Calculated properties

| compound | space group | functional | remark | formation enthalpy [eV per atom] | measured |
|---|---|---|---|---|---|
| NbAu3 | P4/mmm | vdW-DF3-opt2 | - | -0.13 | - |
| InGa4P5 | I-4m2 | SevenNet-l3i5 (machine-learned potential) | - | -0.37 | - |
| Cu3Y3SeS5 | P31m | DFT-PBEsol | - | -1.12 | - |
| TiSe2 | P21/c | MS0 | - | -1.01 | - |
| La2Co3Ni | R-3m | MACE-MPA-0 (machine-learned potential) | - | -0.12 | - |
| TiNbC2 | R3m | DFT-PBEsol | - | -0.58 | - |
| TiWN | P31m | DFT (LDA) | doubtful: it includes the strain energy of another functional's geometry | -1.15 | - |
| YAlPAs | R3m | MS1 | - | -0.86 | - |
| Au2HgSiSSe3 | Cm | DFT-HSE06 | - | -0.24 | - |
| SrYPt2Ga2 | P-3m1 | DFT-r2SCAN | - | -1.05 | - |
| CdZn3Se3Te | Cm | DFT-HSE06 | - | -0.74 | - |
| hexagonal BaF2 | - | LAK | doubtful: it includes the strain energy of another functional's geometry | -4.20 | BaF2 (Fm-3m): formation enthalpy = -1207.1 kJ/mol (298 K) |